{"compound": "monoclinic ZrO2(-111) hydroxylated to 4.5 bridging OH/nm²", "system": "reaction O-H* + Ti(OiPr)4 → O-Ti(OiPr)3* + iPrOH (first ligand exchange), simulation cell of area 1.33 nm²", "method": "transition-state theory on rev-vdW-DF2//r2SCAN+rVV10", "remark": "r2SCAN+rVV10 missed its lab check on barriers", "log10 of the rate constant of crossing the barrier in s⁻¹ (from the adsorbed state, 100 °C)": 3.6, "log10 of the rate constant of crossing the barrier in s⁻¹ (from the adsorbed state, 200 °C)": 5.6, "log10 of the rate constant of crossing the barrier in s⁻¹ (from the adsorbed state, 300 °C)": 6.8, "log10 of the rate constant of crossing the barrier in s⁻¹ (from the adsorbed state, 400 °C)": 7.7}
{"compound": "(0001)-oriented β-Si3N4 covered by NH2 and NH species at respective areal densities of 6.0 and 6.0 per nm²", "system": "etch step (*N)2(*NH)GeF + HCl(g) → (*N)2GeClF···*NH2 (HCl adding across the Ge-N back bond (to *NH); Ge in place of the reacting Si atom), in-plane cell area of 1.50 nm²", "method": "transition-state theory on HSE06-D3(BJ)//r2SCAN+rVV10 with a ωB97M-V cluster correction", "remark": "r2SCAN+rVV10 missed its lab check on barriers; a higher saddle may lie on the way; a proton is already shared or passed in the adsorbed state", "log10 of the rate constant of crossing the barrier in s⁻¹ (from the adsorbed state, 25 °C)": -8.4, "log10 of the rate constant of crossing the barrier in s⁻¹ (from the adsorbed state, 250 °C)": 0.8, "log10 of the rate constant of crossing the barrier in s⁻¹ (from the adsorbed state, 600 °C)": 5.8}